Simulation summary

bare Pt(111), ordered monolayer of the carboxylic acid C12H25NO2 (R-COOH → RCOO* + ½ H2, R = 11-aminoundecyl), 4.28 molecules per nm², 2 per cell by rev-vdW-DF2 (remark: not checked against measurements) => energy of reaction per attached molecule starting from the unfunctionalised substrate and the gas (negative if downhill) -1.19 eV, areal reaction energy ΔE/A (uncoated surface and gas as reference, ΔE < 0 favorable) -5.1 eV/nm², bare-substrate work function 5.98 eV
unmodified rhodium (111), ordered monolayer of the phosphonic acid C18H39O3P (R-PO(OH)2 → RPO3H* + ½ H2, R = octadecyl), 4.02 molecules/nm², 1 per cell by optB88-vdW on rev-vdW-DF2 geometries (remark: not checked against measurements) => energy of reaction per attached molecule starting from the unfunctionalised substrate and the gas (negative if downhill) -3.68 eV
bare RuO2(110), ordered monolayer of the thiol C12H26S (R-SH → RS* + H*, R = dodecyl, H* on a surface anion), 3.4 molecules per nm², 2 per cell by optB88-vdW on rev-vdW-DF2 geometries (remark: not checked against measurements; r2SCAN+rVV10's magnetism here may be an artefact; without spin, though the layer may be magnetic) => energy of reaction per attached molecule starting from the unfunctionalised substrate and the gas (negative if downhill) -3.41 eV
unmodified tantalum (110), ordered monolayer of the carboxylic acid C12H24O2 (R-COOH → RCOO* + ½ H2, R = undecyl), 4.35 molecules/nm², 1 per cell by BEEF-vdW on rev-vdW-DF2 geometries (remark: not checked against measurements; a carboxylate has bent over, and binds through its carbon too) => energy of reaction per attached molecule starting from the unfunctionalised substrate and the gas (negative if downhill) -3.52 eV